Simulation summary

DFT-r2SCAN gives PaCuTlS4 (space group P2_1/m) a colour parameter L* of 69, a CIE 1976 a* coordinate of -3, a b* value of 13 and a chroma in the CIE L*a*b* colour space of 13.
DFT-r2SCAN predicts that Ti3CuAl3Ge2 (space group P-62m) has a colour parameter L* of 75, a CIE 1976 a* coordinate of 2, a b* value of -1 and a chroma in the CIE L*a*b* colour space of 2.
DFT-r2SCAN gives RuNb2B2 (space group P4/mbm) a colour parameter L* of 78, a CIE 1976 a* coordinate of 4, a b* value of 3 and a chroma in the CIE L*a*b* colour space of 5.
DFT-r2SCAN predicts that InPd3Zr2 (space group P-3m1) has a colour parameter L* of 70, a CIE 1976 a* coordinate of 4, a b* value of 3 and a chroma in the CIE L*a*b* colour space of 5.
DFT-r2SCAN gives V6C2N (space group P-31m) a colour parameter L* of 81, a CIE 1976 a* coordinate of -1, a b* value of 3 and a chroma in the CIE L*a*b* colour space of 4.
DFT-r2SCAN predicts that Ru6CaP4 (space group P-6m2) has a colour parameter L* of 76, a CIE 1976 a* coordinate of 1, a b* value of 4 and a chroma in the CIE L*a*b* colour space of 4.
DFT-r2SCAN predicts that Pd2HfSb (space group P4/mmm) has a colour parameter L* of 79, a CIE 1976 a* coordinate of 1, a b* value of 7 and a chroma in the CIE L*a*b* colour space of 8.
r2SCAN+rVV10 predicts that TaTe5 (space group Cmcm) has a colour parameter L* of 71, a CIE 1976 a* coordinate of -1, a b* value of 0.00 and a chroma in the CIE L*a*b* colour space of 1.